Calculated properties

Crystal	Space group	Method	ρ(300 K) [uOhm cm]
RhTe2	C2/m	DFT (r2SCAN)	27.4
YbAlSi	No. 63	DFT (r2SCAN)	22.3